DFT results

compound & symmetry & case & functional & remark & result \\
\hline
dissociation of adsorbed Co(CH3C(O)CHC(CH2)O) into Co* and CH3C(O)CHC(CH2)O* on Co(0001) & - & - & rev-vdW-DF2 & this method puts whole depositions too far uphill & reaction energy (each species adsorbed separately) 0.38 eV \\
amorphous InGaZnO4 (cooled at 3 K/ps) & - & O atom (neighbours Ga at 1.81 Å (which has 4 O), Zn at 1.95 Å (4 O), In at 2.19 Å (6 O); H at 2.20 Å; 2.2 Å from the defect) at interstitial H (charge 0; as H on metal; nearest metals Zn at 1.7 Å, Ga at 2.1 Å, Zn at 2.8 Å, Ga at 3.2 Å and In at 3.4 Å) & HSE06 on r2SCAN geometries & a learned potential made the glass; this form is never the stable one in HSE06 & isotropic ¹⁷O hyperfine coupling -30.7 MHz; principal ¹⁷O hyperfine value (smallest in size) -13.3 MHz; principal ¹⁷O hyperfine value (middle in size) -13.4 MHz; principal ¹⁷O hyperfine value (largest in size) -65.3 MHz \\
Rh & Fm-3m & A step (close-packed, with a square microfacet) on the (111) surface, unreconstructed, one layer high, from the vicinal (223) surface with terraces 10.8 Å wide, mean over the Rh atoms with 9 neighbours within 3.20 Å & PBEsol & - & outward displacement from the bulk site (normal to the vicinal surface) -0.06 Å; mean change in its bond lengths from the bulk -0.7 %; centre of its occupied d states (relative to the Fermi level) -2.59 eV \\
C54 titanium disilicide & Fddd & Ti-vacancy-assisted migration of Ti-site Ni, path: the lowest for long-range travel along one line & PBEsol & not checked against measurements & lowest principal value of the saddle's elastic dipole less the ground state's orientation average (positive if it expands the crystal) 1.6 eV; middle principal value of the saddle's elastic dipole less the ground state's orientation average (positive if it expands the crystal) 8.3 eV; highest principal value of the saddle's elastic dipole less the ground state's orientation average (positive if it expands the crystal) 17.1 eV \\
CCCCC* → CCC* + C2* on Ru/Si-terminated RuSi(110) with the CsCl structure & - & - & RPBE//rev-vdW-DF2 & not checked against measurements & reaction energy (each species adsorbed separately) 0.50 eV \\
alpha-germanium(II) telluride & - & Zr substituting for Ge (Zr_Ge), with the pure elements as reservoirs & HSE06 & a hybrid suits this metal reservoir poorly; not checked against measurements & formation energy with Fermi level in mid gap -1.00 eV; most stable charge with Fermi level in mid gap 2 e; formation energy with Fermi level at valence band top (charge +2) -1.73 eV; formation energy with Fermi level at valence band top (charge 0) -0.81 eV \\
α-cristobalite SiO2(101) surface with a single-silanol density of 4.9 nm⁻² & - & reaction O-AlMe(OiPr)* + H → O-AlMe* + iPrOH (ligand's removal by a hydrogen atom; following O-H* + AlMe2(OiPr) → O-AlMe(OiPr)* + CH4; the grafted Al is bonded to one O and one OH of the surface), 1.63 nm² cell & r2SCAN+rVV10 & not checked against measurements & activation barrier (from the adsorbed state) 0.86 eV; transition-state energy (relative to the separated reactants) 0.77 eV; reverse barrier (from the adsorbed products) 0.46 eV; overall barrier (largest rise from any state to a later one, desorption included) 1.08 eV \\
amorphous In-Zn oxide (In:Zn = 1:1) & - & O atom (bonded to 3 In and 1 Zn at 1.98 to 2.28 Å), defect-free, quenched sample 1 & r2SCAN & such values missed their lab check; a learned potential made the glass & quadrupole coupling C_Q of ¹⁷O 1.80 MHz; field-gradient asymmetry η 0.87 \\